First-principles data

We ran transition-state theory on optB88-vdW//r²SCAN+rVV10 (no better than guessing on published processes) on the initial uptake of bis(ethylbenzene)molybdenum after the inhibitor pyridine (100 Pa; a layer with a one-molecule gap in each cell wherever it stays) on bare Mo(110) versus amorphous Si3N4 with 4.3 NH2 and 4.3 NH per nm² (precursor at 10 Pa) (remark: r2SCAN+rVV10 missed its lab check on sticking probabilities; first steps on ideal surfaces, not a film's selectivity; one patch of a glass that a learned potential made; the slab has a lower form; this approach missed its lab check on selectivity; uptake on Mo(110) is rough; uptake on Si3N4 is rough) and found that its log10 of the ratio of the uptake rate on Mo(110) to that on Si3N4 at 150 °C is -0.1, its log10 of the ratio of the uptake rate on Mo(110) to that on Si3N4 at 250 °C is 0.1 and its log10 of the ratio of the uptake rate on Mo(110) to that on Si3N4 at 350 °C is 0.2.